thermal ALD of Co on Co(0001) using CoCl2 and Zn(C2H5)2, doses: 10 Pa for 2 s then 100 Pa for 10 s, with 5 s purges | a mean-field microkinetic model on RPBE//rev-vdW-DF2 (worse than guessing on published processes) (remark: this model missed its lab check; the window may not be saturated; growth may be false or begin too cold, as the functionals may put it too far downhill; saturation is unsure, as dense layers rebuild the surface) | T_low of the atomic layer deposition window, scanned from 50 to 400 °C 150 °C | atomic layer deposition window, upper temperature (scanned 50–400 °C) 150 °C
three-step Rh(CH2CHCH2)3/SiH4/H2 thermal ALD process for RhSi on Si-terminated RhSi(011) (MnP type, b < a < c setting), doses: 10 Pa for 2 s then 100 Pa for 10 s then 100 Pa for 10 s, with 5 s purges | a mean-field microkinetic model on optB88-vdW//rev-vdW-DF2 (worse than guessing on published processes) (remark: this model missed its lab check; depends on steps whose barriers are unknown; growth from the precursor alone may be false; the precursor already loosens a ligand as it lands; the model has no sink for the precursor's carbon, so any that stays limits growth; near this end, the deposit may be partly another silicide or the metal) | T_low of the atomic layer deposition window, scanned from 50 to 400 °C 50 °C